Calculated properties

pristine Co(0001), ordered monolayer of the sulfonic acid C6H6O3S (R-SO3H → RSO3* + ½ H2, R = phenyl), 4.76 molecules/nm², 2 per cell
functional: BEEF-vdW on rev-vdW-DF2 geometries
remark: not checked against measurements; uncertain by about 0.2 μB
change in the ferromagnetic slab's spin moment on coating: -0.1 μB per molecule

In-Ga-Zn oxide (amorphous, 1:1:2 metal atomic ratio), O atom (bonded to 1 In and 1 Ga; to 2 In and 1 Ga without the defect; 1.67 Å from the defect) at interstitial H (charge -1; as a hydroxyl; nearest metals Ga at 2.3 Å, Zn at 2.4 Å, In at 3.0 Å, Ga at 3.1 Å and In at 3.1 Å)
functional: r2SCAN
remark: not checked against measurements; a learned potential made the glass; it may ionize in a larger cell; metals trap two of the electrons, and in HSE06 such forms are almost never as stable as charge +1; without the cell's charged background, about 0.2 eV higher per unit of positive charge; with the core hole its sign may differ
initial-state O 1s binding-energy shift (relative to its element's mean in the defect-free film): -0.57 eV
initial-state O 1s binding-energy shift (relative to the same atom without the defect): -0.63 eV

TS of the protolysis SiH2Cl2(g) + HBr(g) → SiH2BrCl(g) + HCl(g), reaction path with spin multiplicity 1
functional: ωB97X-D3(BJ)
Si-Cl distance (breaking bond): 2.37 Å
Si-Cl Mayer bond order (breaking bond): 0.61
H-Br distance (breaking bond): 2.04 Å
H-Br Mayer bond order (breaking bond): 0.19
Si-Br distance (forming bond): 2.50 Å
Si-Br Mayer bond order (forming bond): 0.74

thermal ALD of MoSi2 on Si-terminated hexagonal MoSi2(10-11) from MoH2Cp2, then Si2H6, doses: 10 Pa for 2 s then 100 Pa for 10 s, with 5 s purges
functional: a mean-field microkinetic model on RPBE//rev-vdW-DF2 (worse than guessing on published processes)
remark: this model missed its lab check; growth from the precursor alone may be false; the model has no sink for the precursor's carbon, so any that stays limits growth; saturation is unsure, as dense layers rebuild the surface; no growth of MoSi2; that may be false, as this functional puts deposition too far uphill
net Mo growth per cycle (100 °C): 0.00 atoms/nm²
net Si growth per cycle (100 °C): 0.00 atoms/nm²
net Mo growth per cycle (200 °C): 0.00 atoms/nm²
net Si growth per cycle (200 °C): 0.00 atoms/nm²
net Mo growth per cycle (300 °C): 0.00 atoms/nm²
net Si growth per cycle (300 °C): 0.00 atoms/nm²

monoclinic O2Zr in P21/c, substitutional beryllium on the zirconium site, M_tot = 0 μ_B at q = 0, M_tot = 1 μ_B at q = -1, metastable state at q = 0
functional: HISS
remark: it has rearranged away from the named sites; the same atoms are lower as another defect; a lower electronic state was found; one charge is never the lowest (negative U); from an extrapolated curve; such barriers missed their lab check, and real ones can be far lower
classical capture barrier from the configuration-coordinate curves (electron capture at charge 0): 0.01 eV
Marcus capture barrier (electron capture at charge 0): 0.01 eV

h-BN in P63/mmc, substitutional oxygen on the nitrogen site complexed with a hydrogen interstitial defect, using measured cell parameters, net charge 0
functional: r2SCAN
remark: such values missed their lab check, which had only other elements
initial-state B 1s binding-energy shift from the perfect crystal (one atom 1.0 Å from the defect's centre): -0.34 eV
initial-state B 1s binding-energy shift from the perfect crystal (mean over 2 atoms 1.9 Å from the defect's centre): 1.18 eV
initial-state B 1s binding-energy shift from the perfect crystal (one atom 3.0 Å from the defect's centre): 0.00 eV
initial-state B 1s binding-energy shift from the perfect crystal (one atom 3.5 Å from the defect's centre): 0.31 eV
initial-state B 1s binding-energy shift from the perfect crystal (mean over 2 atoms 3.6 Å from the defect's centre): -0.05 eV

Se diffusion along the Rh(111)/Al-terminated α-Al2O3(0001) coincidence interface, 3:1 coincidence cell, rotation angle 30°, Al2O3 strained by -2.2% and -2.2%
functional: RPBE
remark: the same calculation in r2SCAN missed its lab check; an idealized interface; the cell's two interfaces act on each other across the thin layer
migration barrier of the pair of substitutional Se and a vacancy on Rh sites (along [-101]): 1.35 eV
migration barrier of the pair of substitutional Se and a vacancy on Rh sites (along [1-21]): 1.35 eV

perovskite SrTiO3 with 4 Sr replaced by Ca in a supercell of 8 formula units, one special quasirandom structure, (111) film biaxially strained by +2%, space group P1, pseudocubic a ≤ b ≤ c
functional: LDA
remark: the same calculation in PBEsol on the r2SCAN+rVV10 structure missed its lab check
optical permittivity along a: 6.09
optical permittivity along b: 5.96
optical permittivity along c: 5.57

β-Si3N4 (10-10) surface without adsorbates, C atom (in C6H17HfN3; bonded to 2 H and N, and to N of the surface) of reacted Hf(NMe2)4 (split into C6H17HfN3 (on N and Si), H (on N) and C2H6N (on Si)), areal coverage of 0.76 per square nanometer
functional: r2SCAN on r2SCAN+rVV10 geometries
remark: other products may be lower
Bader charge of C (ground state): 0.72 e
Bader charge of C (with the core hole, counting its charge): -0.43 e
adsorbate's gain of Bader electrons with the core hole (which overstates the charge transfer): 0.68

α-cristobalite SiO2(101) with 4.9 single silanols per nm², band of the O-H stretch of hydrogen-bonded OH bonded to Si (the higher in wavenumber of 2 such; one mode per cell) at the reacting site before the step O-Ru(C5H5)(CO)2* + H2O → O-Ru(OH)(CO)2* + CpH (earlier: RuCpEt(CO)2 binds at O-H and loses Et as C2H6), 1.6 nm² cell
functional: r2SCAN+rVV10
remark: such values missed their lab check in r2SCAN+rVV10; rough for a hydrogen-bonded group
anharmonic wavenumber (Morse estimate): 3418 cm-1

HfF4 surface with (100) orientation, ligand transfer F* + HI → I* + HF, which hands I to a top Hf atom (originally bonded to 6 F), in-plane supercell area: 1.52 nm2
functional: RPBE//r2SCAN+rVV10
remark: not checked against measurements
adsorption energy before reaction (negative if bound): 0.23 eV
reaction energy (from the separated reactants to the separated products): 0.60 eV
reaction energy (from the separated reactants to the adsorbed products, before desorption): 0.61 eV
desorption energy of the gaseous product: -0.01 eV

tellurobismuthite (Bi2Te3), substitutional arsenic on the tellurium site, 6c site, nearest neighbors 3 Bi + 2 Te, mean bond length 3.36 Å, elemental reservoirs with Δμ = 0
functional: HSE06
remark: not checked against measurements
formation energy with Fermi level at valence band top (charge +1): 1.20 eV

OH-covered bixbyite Y2O3(111), bridging OH site density 3.1 per nm², reaction O-Y(MeCp)2* + H2O → O-Y(MeCp)(OH)* + MeCpH (co-reactant's ligand exchange; following O-H* + Y(MeCp)3 → O-Y(MeCp)2* + MeCpH; the grafted Y is bonded to one O and one OH of the surface), 1.94 nm² simulation cell
functional: ωB97M-V//r2SCAN+rVV10
remark: r2SCAN+rVV10 missed its lab check on barriers; the barrier may be largely the molecule's release from another site; the path ends above the lowest product, and the step's own rise may be far lower
overall barrier (largest rise from any state to a later one, desorption included): 1.48 eV

lead-doped SiGe (F-43m) with a dopant concentration of 3.7×10²⁰ atoms/cm³ (1.56% of the germanium replaced), ordered alloy, periodic dopants in charge state q = 0, undoped lattice parameters from r2SCAN, w/o SOC
functional: HSE06 on r2SCAN geometries
remark: not checked against measurements
dopant scattering potential for electrons (rms matrix element times cell volume, between states 0.57 Å⁻¹ apart and 0.04 eV from the band edge): 2 eV Å³

AlCTi2 in P63/mmc, substitutional hafnium on the titanium site
functional: r2SCAN
remark: not checked against measurements
solution energy (against bulk Hf and bulk Ti): 0.28 eV

SiH3Cl* → SiH3* + Cl* on Co-precovered, Si-terminated CoSi2(111) (5.4 Co/nm²), periodic surface cell of 1.12 square nanometres
functional: r2SCAN+rVV10//rev-vdW-DF2
remark: not checked against measurements; may include the slab's own magnetism; an adsorbed state may be short-lived; it may split as it lands
reaction energy (each species adsorbed separately): -0.62 eV

wurtzite ZnO in P63mc, Li on Zn's site next to Na on Zn's site, charge -1, spin 1/2, about C1 symmetry, nucleus: O with 4 Zn at 1.95 to 1.99 Å, 3.0 Å from the atom with the most spin
functional: PBEsol on HSE06 geometries
isotropic ¹⁷O hyperfine coupling a: -0.59 MHz
axial ¹⁷O hyperfine coupling b (A∥ = a + 2b): -5.88 MHz
quadrupole coupling eQVzz/h of ¹⁷O: -0.55 MHz
net spin on the atom (in its Voronoi cell): 0.034 electrons

the aqueous equilibrium [Pt(NH3)3(H2O)]²⁺ ⇌ [Pt(NH3)3(OH)]⁺ + H⁺
functional: PBE0-D3(BJ)/SMD//B3LYP-D4 with no outer waters and a literature proton hydration energy
remark: the same calculation in ωB97M-V/SMD missed its lab check; the method's mean absolute error on like measurements is 4.1 log units
pKa at 25 °C: 5.3

gas-phase ion-pair formation e⁻ + CoCp(vtms) → Co(vtms)⁺ (rearranged) + Cp⁻ + e⁻, vtms: vinyltrimethylsilane
functional: ωB97M-V//ωB97X-D3(BJ)
remark: not checked against measurements
thermochemical threshold energy at 0 K: 7.68 eV

In-Ga-Zn oxide (amorphous, 1:4:1 metal atomic ratio), O atom (neighbours Ga at 1.82 Å (which has 3 O), Ga at 1.84 Å (4 O); 2.78 Å from the defect) at an O vacancy (charge 0; the missing O was bonded to 1 In and 2 Ga; nearest metals Ga at 1.6 Å, Ga at 1.7 Å, In at 2.0 Å, Ga at 3.0 Å and Ga at 3.3 Å), 1 eV broadening, energies calibrated against the measured ZnO peak
functional: LAK with a full core hole on r2SCAN geometries
remark: such values missed their lab check; a learned potential made the glass
onset of the O K-edge absorption (where the cross-section reaches 0.25 Mb): 531.30 eV
centroid of the O K-edge absorption (over 528 to 548 eV): 538.38 eV
peak energy of the O K-edge absorption (1st of 5 peaks): 532.3 eV
peak energy of the O K-edge absorption (2nd of 5 peaks): 535.4 eV
peak energy of the O K-edge absorption (3rd of 5 peaks): 537.4 eV
peak energy of the O K-edge absorption (4th of 5 peaks): 541.5 eV

Al(C2H5)2Cl(ads) on RuAl(100) with Al termination
functional: rev-vdW-DF2
remark: this method missed its lab check on binding energies
harmonic free energy of adsorption at 10 Pa (300 °C): -0.22 eV
harmonic free energy of adsorption at 10 Pa (400 °C): 0.07 eV

amorphous Ga-Zn oxide (Ga:Zn = 1:1), O atom (neighbours Ga at 1.90 Å (which has 3 O), Ga at 1.95 Å (4 O), Zn at 1.99 Å (4 O), Zn at 2.15 Å (4 O); 1.58 Å from the defect) at an O vacancy (charge +1; the missing O was bonded to 2 Ga and 1 Zn; nearest metals Ga at 1.6 Å, Ga at 2.0 Å, Zn at 2.4 Å, Zn at 3.1 Å and Zn at 3.2 Å)
functional: r2SCAN
remark: not checked against measurements; a learned potential made the glass; this form is never the stable one in HSE06
isotropic ¹⁷O hyperfine coupling: -47.8 MHz
principal ¹⁷O hyperfine value (smallest in size): -37.7 MHz
principal ¹⁷O hyperfine value (middle in size): -37.9 MHz
principal ¹⁷O hyperfine value (largest in size): -67.8 MHz

O vacancy with Mg in place of Hf beside it near the interface of amorphous HfO2 on amorphous In2O3, 0.6 Å deep in a-In2O3, measured from interface 1
functional: r2SCAN
remark: one site in one model; one charge is only metastable; a nearby site is lower; a lower state of another sort isn't counted; the same calculation in HSE06 missed its lab check
transition level above valence band of amorphous In2O3 (0/-1): 2.40 eV

hexagonal La2O3 in P-3m1, substitutional germanium on the lanthanum site complexed with substitutional zirconium on the lanthanum site, ground-state structure at each charge state q
functional: r2SCAN
remark: not checked against measurements
relaxation volume (charge +2, Fermi level at the valence band top): -5.4 Å³
relaxation volume (charge +2, Fermi level at the conduction band bottom): -4.8 Å³
slope of the formation energy with tensile biaxial strain in the (001) plane (charge +2, Fermi level at the valence band top): 421 meV/%
slope of the formation energy with tensile strain under uniaxial stress along [100] (charge +2, Fermi level at the valence band top, minimum over orientations): 79 meV/%
slope of the formation energy with tensile strain under uniaxial stress along [100] (charge +2, Fermi level at the valence band top, maximum over orientations): 81 meV/%